Calculated properties

With RPBE on rescaled r2SCAN geometries, we obtain for the bound S–vacancy pair, with the vacancy on the C site, in tungsten carbide [P-6m2] (6 W and 8 C around the S atom, energy to form the vacancy counted, S2 gas as the S source, removed C placed in a pure C reservoir) (remark: not checked against measurements) a solution energy E_sol excluding zero-point energy of 0.62 eV and a zero-point-corrected dissolution energy (zero-point term from r²SCAN) of 0.69 eV. Calculations on an oxygen vacancy next to a hafnium vacancy in baddeleyite-type hafnium dioxide (O site with Hf coordination number 3 and average bond distance 2.08 Å, supercell moment 0 μB for charge -2, 1 μB for charge -3, metastable atomic arrangement for charge -3) with HSE06 hybrid DFT (remark: the host also self-traps holes; such energies were too low in their lab check) yield a vertical emission energy for radiative hole capture at charge state -3 of 3.80 eV. Calculations on Zn(C2H5)2 adsorbed on Mo(110) already carrying 5.3 I adatoms per square nanometre (1.12 nm² surface supercell) with optB88-vdW//rev-vdW-DF2 (remark: the same calculation in rev-vdW-DF2 missed its lab check on clean surfaces) yield an Ead (negative = bound) of -0.91 eV. Calculations on the etch step (*Ge)2(*GeH)Ge(SH) + HBr(g) → (*Ge)2(*GeH)GeBr + H2S(g) (HBr replacing SH) on Ge(100)-(2×1), with one SH and one H on each dimer, and every SH on the same side of the row (at the Ge that starts bonded to S at 2.27, Ge at 2.45, Ge at 2.46 and Ge at 2.51 Å, whose 2.27 Å bond breaks, 1.28 nm² cell) with rev-vdW-DF2//r2SCAN+rVV10 (remark: r2SCAN+rVV10 missed its lab check on barriers) yield a ΔE‡ relative to the adsorbed reactants of 0.52 eV, a transition-state energy relative to the separated reactants of 0.13 eV and a reverse activation barrier with respect to the adsorbed final state of 0.69 eV. With PBEsol ΔSCF on r2SCAN+rVV10 geometries, we obtain for a surface Zr atom (bonded to 6 O, and to Cl of the adsorbate; 0.8 Å below the adsorbate-free surface's top heavy atom; one of 3 alike) beside the adsorbed product of the step SiCl3* → SiCl2* + Cl* (earlier: Si2Cl6 dissociates at its bond to SiCl3; SiCl3 = trichlorosilyl) on clean m-ZrO2(-111) (at a coverage of 0.75/nm²) (remark: its lab check passed, but had no case like this; its calibration, in a metal, may not carry over; the product may have lower forms; less sure for a transition metal in a compound) a Zr 3d5/2 binding energy (referenced to the vacuum level of the adsorbate-free surface, calibrated to one measured line) of 186.30 eV. Calculations on a surface Ga atom (bonded to 3 As, and to Cl of the adsorbate; 0.6 Å below the adsorbate-free surface's top heavy atom) beside intact adsorbed HfCl4 on clean (110)-oriented In0.5Ga0.5As surface (at a coverage of 0.69/nm²) with r2SCAN ΔSCF on r2SCAN+rVV10 geometries (remark: its lab check passed, but had no case like this; the alloy is an ordered stand-in) yield a Ga 2p3/2 core-level shift with respect to the substrate line of 0.05 eV, an initial-state Ga 2p3/2 chemical shift referenced to the substrate signal of -0.17 eV and a Ga 2p3/2 final-state shift vs. the substrate line of 0.22 eV. With HSE06 ΔSCF on r2SCAN+rVV10 geometries, we obtain for a Cl atom (bonded to Al of the surface) of reacted SiH2Cl2 (split into ClH2Si (on Al and F) and Cl (on Al)) on AlN(0001) with 0.75 F per top-layer Al atom (at a coverage of 1.00/nm²) (remark: not checked against measurements; the slab has an unscreened polarization field; other products may be lower) a Cl 2p3/2 binding energy minus that of Cl bonded to Si in gaseous SiH2Cl2 of -2.12 eV. Calculations on the reaction Ni* + en(g) → Ni(en)* (en = ethylenediamine) at the added Ni atom (originally bonded to 4 Cl) on NiCl2(10-14) with one added NiCl2 unit (1.44 nm² cell) with rev-vdW-DF2//r2SCAN+rVV10 (remark: not checked against measurements) yield a ΔE of ligand uptake of -2.67 eV. Calculations on one impact of a neutral 25 eV Kr atom on clean (0001)-oriented ruthenium surface (normally incident, aimed 0.77 Å from a top-layer Ru atom and 1.30 Å from one 2.0 Å deep, substrate temperature 0 K, depths relative to the highest substrate atom, negative above it) with r2SCAN molecular dynamics (remark: one trajectory, not a mean) yield a potential energy change at 1.3 fs of -0.05 eV, a potential energy change at 9.8 fs of -0.06 eV, a potential energy change at 18.4 fs of 0.06 eV, a potential energy change at 27 fs of 0.93 eV, a potential energy change at 36.1 fs of 7.73 eV and a potential energy change at 40.6 fs of 12.90 eV. With DFT (PBEsol), we obtain for the band of the symmetric C-H stretch of CH3 bonded to C (6 modes per cell) at the reacting site after the step O-H* + Hf(NEt2)4 → O-Hf(NEt2)3* + HNEt2 on Q³ α-cristobalite SiO2(101) surface (4.9 SiOH nm⁻²) (1.6 nm² supercell) (remark: such values missed their lab check in r2SCAN+rVV10; the product may have lower forms) a harmonic vibrational frequency (intensity-weighted average) of 2948 cm-1. Calculations on Fe segregant at the coincidence interface between Mo(110) and β-Si3N4(0001) (substituting on the most compressed Mo site, one solute atom per 1.05 nm², matched at 15:2 surface cells, rotated by 19.5°, Si3N4 strained by 3.6% and 1.5%) with r2SCAN meta-GGA (remark: not checked against measurements; an idealized interface, with no sites tried inside the Si3N4) yield a segregation energy from substitutional solution in bulk molybdenum (negative when the solute is bound) of 0.18 eV. Calculations on a cadmium-for-indium substitution in cubic indium sesquioxide (In site, CN = 6 (O), d_avg = 2.19 Å, M = 2 μB (q = +1), 1 μB (q = 0)) with r2SCAN + one-dimensional multiphonon theory with HSE06 coupling (remark: the same atoms are lower as another defect; from an extrapolated curve; other routes probably dominate; such values missed their lab check badly, and real capture can be far faster) yield an electron-capture cross section of the +1 charge state at 300 K, direct multiphonon process of 3.4e-23 cm².